[DFT-r2SCAN] tetragonal TaV2Co5 in I4/mmm, no. 139: Ta local moment = -0.15 Bohr magnetons, V local moment = 0.55 Bohr magnetons
[r2SCAN+rVV10] C18H14CuN8 in P-1: Cu local moment = 0.70 Bohr magnetons
[DFT-r2SCAN] tetragonal ordered Hf0.5Ti0.5Au2 in P4/mmm, no. 123: Hf local moment = -0.07 Bohr magnetons, Ti local moment = 0.66 Bohr magnetons
[r2SCAN+U] Bi2NiMnO6 in P21/c: Ni local moment = 1.66 Bohr magnetons, Mn local moment = 2.73 Bohr magnetons
[DFT-r2SCAN] MgFe2 in P63/mmc: Mg local moment = -0.16 Bohr magnetons
[DFT-r2SCAN] hexagonal HfCrP in P-62m, no. 189: Hf local moment = -0.15 Bohr magnetons, Cr local moment = 2.21 Bohr magnetons
[DFT-r2SCAN] triclinic SrRuO4Cl in P-1, no. 2: Ru local moment = 0.38 Bohr magnetons
[DFT-r2SCAN] quaternary Heusler MnCoNiGa: Mn local moment = 3.38 Bohr magnetons, Co local moment = 1.32 Bohr magnetons, Ni local moment = 0.57 Bohr magnetons, Ga local moment = -0.07 Bohr magnetons